[r2SCAN] VZr₂C (#194), (101̄0) surface, 11.1-Å-thick slab (remark: doubtful): average nearest-neighbor distance = 2.313 Å, vertical distance between the film's topmost and bottommost nuclei = 9.700 Å, shortest interatomic distance = 2.187 Å
[optPBE-vdW] AuCu₂Ni₈ (#12) (remark: doubtful: it includes the strain energy of another functional's geometry): mixing enthalpy with respect to C2/m Ni₈Cu₃ and C2/m Ni₈Au₃ = -2.208 meV atom⁻¹